Simulation summary

crystal & symmetry & case & theory & remark & result \\
\hline
Ti2NbIn & Fm-3m & (110) slab, slab thickness = 6.9 Å & PET-OMAD-S (machine-learned potential) & - & surface energy σ 1.8 J/m2 \\
ordered W0.4Mo0.6S1.2Se0.8 & Cm & 2D form, 2 monolayers & optB88-vdW & - & valence band maximum below the vacuum level 5.4 eV \\
SrMg2P2O8 & P-3 & (10-11) slab, slab thickness = 7.8 Å & HSE06 & - & computed lowest direct bandgap 6.001 eV \\
MoSi5C6 & P3m1 & neutral silicon monovacancy (site 3 of 5), supercell size: 48 atoms & PBEsol & - & density of states N(E) averaged over approximately E_F ± 0.4 eV 0.220 states/eV per atom \\
Ba5CaSi12 & Cm & small pair separation & HSE06 & doubtful: it includes the strain energy of another functional's geometry & defect pairing energy (negative when pairing is favourable) -0.425 eV \\
Pt4CuAl3 & Fmmm & (100) slab, slab thickness = 7.9 Å & PBEsol & doubtful & work function Φ 4.9 eV \\
HfTaC2 & R-3m & neutral Hf vacancy, 28-atom cell, from the pure elements & r2SCAN & - & E_form 6.1 eV \\
MnRhTe & F-43m & (110) slab, slab thickness = 4.3 Å & HSEsol & - & computed E_gap 0.0 eV \\
Sc2NS & P63/mmc & neutral nitrogen on the sulfur site, pure-element reservoirs, 32-atom supercell & TM & doubtful: it includes the strain energy of another functional's geometry & E_form 1.7 eV \\
SnAs & - & Al substituting for As in a sheet, 1 in 18 & HSE06 & - & computed maximum bandgap in the neighbourhood of the Fermi energy 1.412 eV; computed E_LUMO − E_HOMO 1.412 eV \\
Ti2Nb & - & thin (001)-oriented layer, roughly 13 Å in thickness, outermost Ti sites occupied by Ta & r2SCAN & - & density of states N(E) averaged over approximately E_F ± 0.2 eV 1.295 states/eV per atom \\
Pd4AuZn5 & P4/mmm & - & PBEsol & - & density of states N(E) averaged over approximately E_F ± 0.2 eV 0.257 states/eV per atom \\
L12 TaRh3 & - & (111) slab, slab thickness = 11.1 Å & PBEsol & - & density of states N(E) averaged over approximately E_F ± 0.2 eV 0.824 states/eV per atom \\
Rb4Hg2O & C2/m & - & r²SCAN+D3(BJ)-ATM & - & heat of formation -0.6 eV per atom \\
Ta4Co7RuAl4 & P-43m & - & r2SCAN & - & computed E_gap 0.0 eV \\
Ru7Rh2Pt & P-6m2 & - & PET-OMAD-S (machine-learned potential) & - & stiffness matrix element C44 132.4 GPa; Voigt-Reuss-Hill Poisson ratio ν_VRH 0.280 \\
MgSnGe2O6 & R3 & 2D form, 1 ML & r²SCAN+rVV10 & - & average nearest-neighbour interatomic distance 1.915 Å; height difference Δz between the highest and lowest atoms 3.550 Å; unit-cell edge length a 4.982 Å \\
ordered Sr3Al1.5Ga0.5As4 & P1 & - & PBEsol & - & V/N 26 Å^3/atom \\
Hf3S2SeTe3 & Cm & neutral tellurium monovacancy (site 3 of 3), pure-element reservoirs, 27-atom supercell & HSE06+D3(BJ) & doubtful: it includes the strain energy of another functional's geometry & E_form 3.8 eV \\
Zr4AlC2Sb & P-6m2 & (11-20) slab, slab thickness = 6.7 Å & SOGGA & - & density of states N(E) averaged over approximately E_F ± 0.2 eV 0.647 states/eV per atom \\
Mg4AgGa5 & P4/mmm & (110) slab, slab thickness = 4.2 Å & HSE06 & - & computed E_gap 0.0 eV \\
RuPt14Pd & P4/mmm & neutral ruthenium on the platinum site (site 2 of 5), pure-element reservoirs, 32-atom supercell & PBEsol & - & E_form 0.4 eV \\
Ti2AlO & P63/mmc & neutral oxygen monovacancy, supercell size: 32 atoms & r2SCAN & - & average displacement of first-nearest-neighbor atoms away from the defect site -0.026 Å; largest displacement magnitude among host-lattice atoms 0.055 Å \\
ScPtNiSn & F-43m & substitutional zirconium impurity at the scandium site, substituted fraction x = 1/8 & PBEsol & - & unit-cell edge length a 6.384 Å; mean dopant-site bond length (CN = 8) 2.727 Å; relative change in volume per atom 0.520 % \\